HfO$_2$ + 6.25 at.% Gd (cation basis), orthorhombic Pbca, antipolar, with 1.56% of O sites empty to balance the dopant charge, in-plane cell vectors of the polar phase's (111) plane scaled by +2% biaxial strain, own orientation of lowest energy, one special quasi-random Hf$_{30}$Gd$_2$O$_{63}$ cell by r2SCAN+rVV10 => effective coordination number of gadolinium 7.0, mean bond length at Gd sites 2.336 Å, effective coordination number of hafnium 6.6, mean bond length at Hf sites 2.140 Å, effective coordination number of oxygen 3.4, mean bond length at O sites 2.145 Å
tetragonal (P42/nmc) Hf0.25Zr0.75O2 with Gd on 6.25% of the cation sites and compensating vacancies on 1.56% of the O sites, stress-free, one quasi-random Zr23Hf7Gd2O63 cell by r2SCAN+rVV10 => effective coordination number of gadolinium 7.8, mean bond length at Gd sites 2.351 Å, effective coordination number of zirconium 6.7, mean bond length at Zr sites 2.155 Å, effective coordination number of hafnium 6.5, mean bond length at Hf sites 2.131 Å
perovskite BaTiO3 with 2 Gd for Ba and 1 Ba vacancy in 8 formula units, lowest arrangement found, stress-free, space group P4mm by r2SCAN+rVV10 (remark: not checked against measurements; functionals give different forms of the perovskite cell) => Gd effective coordination number 7.7, Δr$_{max}$(Gd) from the ideal site 0.82 Å, average distance from Ti to its bonded neighbors 1.913 Å, min. Ti bond length 1.790 Å, Ti effective coordination number 4.8, Δr$_{max}$(Ti) from the ideal site 0.34 Å
Hf$_{0.5}$Zr$_{0.5}$O$_2$ + 12.5 at.% Gd (cation basis), orthorhombic Pbca, antipolar, with 3.12% of O sites empty to balance the dopant charge, in-plane cell vectors of the polar phase's (111) plane scaled by +2% biaxial strain, own orientation of lowest energy, one special quasi-random Hf$_{14}$Zr$_{14}$Gd$_4$O$_{62}$ cell by r2SCAN+rVV10 => effective coordination number of gadolinium 6.7, mean bond length at Gd sites 2.331 Å, effective coordination number of hafnium 6.6, mean bond length at Hf sites 2.136 Å, effective coordination number of zirconium 6.5, mean bond length at Zr sites 2.152 Å